HISS gives Ca2BN2F (001) (Pnma, No. 62) (9.9 Å film) a calculated Eg (direct) of 4.038 eV.
TASK gives the (100) surface of CdHg4S2Se3 (I-4m2) (4.3 Å film) a calculated Eg (direct) of 1.948 eV.
HSE06 hybrid DFT predicts that RbCl2F (010) (Cm, No. 8) (6.9 Å film) has a calculated Eg (direct) of 4.264 eV.
HISS gives Ga2AlNAs2 (Cm, No. 8) (remark: doubtful) a calculated Eg (direct) of 0.735 eV.
DFT (PBEsol) predicts that the (010) surface of LaCoC (P21/c) (6.2 Å film) (remark: doubtful: the gap is so narrow that the bands may be crossed or inverted) has a calculated Eg (direct) of 0.160 eV.
HISS gives Rb2N3I (100) (P4/mbm, No. 127) (12.4 Å film) a calculated Eg (direct) of 5.400 eV.
HISS gives potassium trifluorostannate(II) (KSnF3) (R-3, No. 148) a calculated Eg (direct) of 5.599 eV.
HSE12 gives the (100) facet of hafnia (HfO2) (Pmn2_1, No. 31) (8.5 Å film) a calculated Eg (direct) of 4.883 eV. When bulk HfO2 (phase not stated) is measured, the smallest direct gap is 5.9 eV.
HSE12s gives Cs2TeO2F4 (C2/m, No. 12) a calculated Eg (direct) of 5.662 eV.
r2SCAN meta-GGA gives Ba2CaAg2S4 (C2/m, No. 12) a calculated Eg (direct) of 1.871 eV.
HSE06 hybrid DFT gives K2Li2HfSe4 (010) (C2/m, No. 12) (8.0 Å film) a calculated Eg (direct) of 2.530 eV.
HSE06 hybrid DFT predicts that Cs2RuO2Cl4 (100) (I4/mmm, No. 139) (14.5 Å film) has a calculated Eg (direct) of 2.993 eV.
r2SCAN meta-GGA predicts that AgZnInTe3 (010) (Cm, No. 8) (8.9 Å film) has a calculated Eg (direct) of 1.570 eV.
N12 gives calcium nitride fluoride (Ca2NF) (Fd-3m, No. 227) a calculated Eg (direct) of 2.013 eV.
r2SCAN+rVV10 predicts that a 2D sheet of AuTlBr4 (C2/m, No. 12) (1 layer) has a calculated Eg (direct) of 1.185 eV.
r2SCAN+rVV10 gives Pb4O2SBr2 (C2/m, No. 12) a calculated Eg (direct) of 2.088 eV.